Crystal, Space group, Case, Method, Remark, Surface formation energy [J/m2]
Mg7Hg4Zn4GeS16, I-4, (101) surface, r2SCAN meta-GGA, -, 0.46
Fe4CoSiB2, I4/mcm, (105) surface, r2SCAN meta-GGA, -, 2.42
Pd13Ga5, C2/m, (100) surface, r2SCAN meta-GGA, -, 1.56
ZnMnTi2O6, R3, (10-17) surface, r2SCAN+U, -, 0.95
Ni4Al, I4/m, (211) surface, r2SCAN meta-GGA, -, 2.48
CaBi2O6, P-31m, (0001) surface, r2SCAN meta-GGA, perhaps lowered by a distortion, 1.41
Ta3B2, P4/mbm, (211) surface, DFT (PBEsol), -, 3.57
Ag8Mg16Ga7SbTe32, I-42m, (103) surface, r2SCAN meta-GGA, -, 0.41
Sr3Ga2O6, P21/c, (010) surface, r2SCAN meta-GGA, -, 0.79
Zr2TaFe8Al, R3m, (10-11) surface, r2SCAN meta-GGA, -, 2.36
Cd2GeO4 (cadmium orthogermanate), Pnma, (210) surface, r2SCAN meta-GGA, -, 0.55
TiV3C, Pnma, (101) surface, r2SCAN meta-GGA, -, 2.39
Hf3Ru3SnAs2, P-62m, (20-21) surface, r2SCAN meta-GGA, -, 1.66
CuAlTeS, Cc, (010) surface, r2SCAN meta-GGA, -, 0.41
ZnZr6N3, P21/m, (100) surface, r2SCAN meta-GGA, -, 1.69
Y2CoGe4, Amm2, "(100) surface, no spin", r2SCAN meta-GGA, -, 1.18
Ni5GeSi, P4/mmm, "(113) surface, no spin", r2SCAN meta-GGA, -, 1.92
BaAuO2, C2/m, (20-1) surface, r2SCAN meta-GGA, may be polar, 0.70
Nb2Ni3Ga, P63/mmc, (10-12) surface, r2SCAN meta-GGA, -, 2.39
Zr2NiGe2, C2/m, "(20-1) surface, no spin", DFT-LDA, -, 1.83
Cd2Zn2TeSe3, C2, (210) surface, r2SCAN meta-GGA, -, 0.35
BiPd2O4, P-1, (10-1) surface, r2SCAN meta-GGA, -, 1.10
EuInN, P4/nmm, (210) surface, r2SCAN meta-GGA, -, 0.61
Li2IrAl, F-43m, (110) surface, DFT (PBEsol), -, 1.37